Simulation summary

monoclinic Mn4Nb2O9 [Cc, monoclinic] by r²SCAN+U -> m_h* (∥ a) 4.8 m0, hole effective mass along b 16 m0
monoclinic HgPuBr6 [C2/m, monoclinic] by r²SCAN+rVV10 -> mean Bader atomic volume of mercury 21.1 Å^3, mean Bader atomic volume of plutonium 19.2 Å^3, mean Bader atomic volume of bromine 36.5 Å^3
monoclinic B8O [P2_1/m, monoclinic] by r2SCAN -> first-neighbor distance r(B–O) 1.45 Å, closest B–B contact distance 1.68 Å
monoclinic Cs2TlPaS4 [P2/m, monoclinic] by HSE06 -> theoretical energy band gap 2.06 eV